Calculated properties

| compound | space group | case | method | remark | result |
|---|---|---|---|---|---|
| Nb2Mo2O11 | P21212 | interstitial Cu | r2SCAN meta-GGA | may include the filling of a band | binding energy of one added Cu atom -1.11 eV |
| Gd$_4$Cr$_4$SiO$_{20}$ | I4$_1$/amd | copper at an interstitial site | r2SCAN meta-GGA | may include the filling of a band | binding energy of one added Cu atom -0.05 eV |
| Li$_3$Zn$_4$NbS$_8$ | P$\bar{4}$ | copper at an interstitial site | r2SCAN meta-GGA | - | binding energy of one added Cu atom -0.51 eV; volume that one added Cu atom takes up 9.6 Å³; change of the cell's net moment with one Cu atom added 1 μB |
| Cd$_6$SnSe$_8$ | F$\bar{4}$3m | copper at an interstitial site | r2SCAN+rVV10 | may include the filling of a band | binding energy of one added Cu atom 0.24 eV |
| ordered Hg$_{0.2}$Cd$_{0.8}$Se | P3m1 | copper at an interstitial site | r2SCAN+rVV10 | may include the filling of a band | binding energy of one added Cu atom -1.29 eV |
| magnesium oxide | - | copper at an interstitial site | r2SCAN meta-GGA | may include the filling of a band | binding energy of one added Cu atom -9.69 eV |
| indium nitride | Pnnm | copper at an interstitial site | r2SCAN meta-GGA | - | binding energy of one added Cu atom -1.71 eV; volume that one added Cu atom takes up 11.2 Å³; change of the cell's net moment with one Cu atom added 0.00 μB |
| alpha-gadolinium pyrosilicate | - | copper at an interstitial site | r2SCAN meta-GGA | may include the filling of a band | binding energy of one added Cu atom -3.75 eV |
| tetragonal indium sulfide | - | copper at an interstitial site | r2SCAN+rVV10 | may include the filling of a band | binding energy of one added Cu atom -0.11 eV |
| Na2TeO4 | Pbcn | interstitial Cu | revTPSS | in a cell of 28 atoms | binding energy of one added Cu atom -1.37 eV; volume that one added Cu atom takes up 3.8 Å³ |
| PbHg$_{10}$Ge$_4$Te$_{20}$ | I$\bar{4}$ | copper at an interstitial site | r2SCAN+rVV10 | may include the filling of a band | binding energy of one added Cu atom -0.19 eV |
| PbGeO$_4$ | Pbcn | copper at an interstitial site | r2SCAN meta-GGA | may include the filling of a band | binding energy of one added Cu atom -0.46 eV |